Simulation summary

## InGaSb2 (space group P3m1), -1% biaxial strain in the (0001) plane
PBE results
lattice constant a: 4.488 Å
lattice constant c: 7.511 Å
density: 5.427 g/cm³
mean distance to the nearest neighbour: 2.734 Å
shortest distance from Sb to its first shell of neighbours: 2.699 Å
longest distance from Sb to its first shell of neighbours: 2.869 Å

## GaIn3N4 (space group Pm, #6)
r2SCAN results
lattice constant a: 5.597 Å
lattice constant b: 3.452 Å
lattice constant c: 6.010 Å
density: 6.725 g/cm³
mean distance to the nearest neighbour: 2.055 Å
β of the conventional cell: 90.09 °